First-principles data

Within HSE06 hybrid DFT, SrCO3 (R3m) (-1.5% uniaxial strain along [0001]) is found to have a mean transverse strain of 0.244 %. TaSnSe2 (P-6m2, no. 187) (-2.25% [1-100] uniaxial strain) was studied in r2SCAN meta-GGA, where its mean transverse strain equals 0.479 %. C40 CrSi2 (P6222) (+4.5% uniaxial strain along [11-20]) was studied in HSE06 hybrid DFT, where its mean transverse strain equals -0.655 %. AlBP2 (P3m1, no. 156) (+2% [11-20] uniaxial strain) was studied in r2SCAN meta-GGA, where its mean transverse strain equals -0.327 %. ZrTiSe2Te2 (P3m1) (-0.5% uniaxial strain along [11-20]) was studied in r2SCAN+D3(BJ), where its mean transverse strain equals 0.114 %. Within HSE06 hybrid DFT, Cd3Zn3S2Se4 (P3m1, no. 156) (-0.8% [1-100] uniaxial strain) is found to have a mean transverse strain of 0.251 %. 3R-TaS2 (R3m) (-2% uniaxial strain along [0001]) was studied in r2SCAN+D3(BJ), where its mean transverse strain equals 0.053 %. MgInAlO4 (R3m, no. 160) (-1% [0001] uniaxial strain) was studied in r2SCAN meta-GGA, where its mean transverse strain equals 0.301 %. Within r2SCAN+D3(BJ), VS2 (R3m, no. 160) (-2.4% [1-100] uniaxial strain) is found to have a mean transverse strain of 0.551 %. Within HSE06+D3, 3R-WS2 (R3m) (-2.4% uniaxial strain along [1-100]) is found to have a mean transverse strain of 0.507 %. YAl3O6 (R3, no. 146) (+0.75% [0001] uniaxial strain) was studied in r2SCAN meta-GGA, where its mean transverse strain equals -0.129 %. ZrPd2O6 (P-31m) (+1% uniaxial strain along [1-100]) was studied in r2SCAN meta-GGA, where its mean transverse strain equals -0.390 %.